Calculations on silicon at the Σ5 (001) twist grain boundary in face-centered cubic aluminum (one solute atom per 0.80 nm²) with r2SCAN (remark: this method missed its lab check) yield an impurity segregation energy from substitutional solution in bulk aluminum, energetically most favourable site (negative if bound) of -0.28 eV.